[PBEsol] YGaInN3 [P3m1]: C33 = 343.6 GPa, C44 = 77.20 GPa, Hill-averaged Poisson ratio = 0.334, vL (polycrystal) = 6.143 km/s, polycrystalline transverse sound velocity = 3.066 km/s, Debye temperature from elastic wave velocities = 446.2 K
[rev-vdW-DF2] WMoTe₄ [#187]: C33 = 46.88 GPa, C44 = 20.87 GPa, Hill-averaged Poisson ratio = 0.185
[PBE] CdPbAs2 [P-4m2]: C33 = 54.94 GPa, C44 = 23.21 GPa, Hill-averaged Poisson ratio = 0.326, vL (polycrystal) = 3.211 km/s, polycrystalline transverse sound velocity = 1.631 km/s, Debye temperature from elastic wave velocities = 172.9 K
[r²SCAN] cadmium thiogallate (CdGa₂S₄): C33 = 60.04 GPa, C44 = 34.96 GPa, Hill-averaged Poisson ratio = 0.273, vL (polycrystal) = 4.343 km/s, polycrystalline transverse sound velocity = 2.427 km/s, Debye temperature from elastic wave velocities = 283.4 K; vs measured: CdGa2S4 (phase not stated): Debye temperature = 394 K (100 K, calorimetric, effective value from heat capacity at the stated temperature)